Calculated properties

Q: What does r²SCAN give for Al3Pt (No. 62)?
A: The formation energy per atom is -0.70 eV per atom.

Task: estimate the r2SCAN, with faces that PET-OMat relaxed and DFT didn't result for rock-salt ScS (Fm-3m).
Answer: formation energy of a 5 nm nanoparticle (slabs relaxed with an MLIP only) -2.046 eV per atom

Q: What does r2SCAN ΔSCF with a full core hole give for the +1.5%-strained HO–Si(NH)–O–Si–Br dimer structure?
A: The O 1s core-level shift is 0.32 eV and the Si 2p chemical shift for the right-hand atom is 1.69 eV.

Q: What does PBEsol give for structure no. 227064 of silicon after addition of 1 arsenic and 2 carbon and removal of 2 silicon atom(s)?
A: The E − E_initial is 0.61 eV.